When K4MgNi3F12 [Im-3m] is calculated with r2SCAN0 (remark: not the ground state; doubtful: it includes the strain energy of another functional's geometry), the E_mix (ref. KNiF3 and KMgF3, both Pm-3m) is -1.740 meV/atom.